{"compound": "Ba2Sr3CaO6", "space_group": "C2/m, No. 12", "method": "vdW-DF-cx", "remark": "doubtful: it includes the strain energy of another functional's geometry", "ΔE_mix vs. P4/mmm SrCaO2 and P4/mmm BaSrO2 [meV/atom]": 0.208}